According to DFT (PBEsol), a substitutional Co impurity at the Cu site (Co$_{Cu}$) in Cu1 Na1 O1 (I4/mmm) (1 in 12) has a largest local magnetic moment (spin contribution) of 1.753 μB.

According to DFT (PBEsol), the (110) surface plane of Ru2 Ta1 Ti1 (P4/mmm) (4.3 Å film) has a specific surface energy of 2.49 J m-2.